reaction Ru(Me-amd)2(CO)2* → Ru(Me-amd)2(CO)* + CO* on Ru(0001) precovered with 1.3 Me-amd per nm², 1.59 nm² cell, Me-amd: N,N'-dimethylacetamidinate by rev-vdW-DF2 (remark: the search may have missed a lower arrangement of the layer) → length of the breaking Ru-C bond in the transition state 2.65 angstrom, ν‡ (magnitude of the imaginary frequency, fixed slab) 170 cm⁻¹, net Bader charge on the adsorbate in the activated complex -1.27 e, ZPVE correction to the forward barrier height -0.04 eV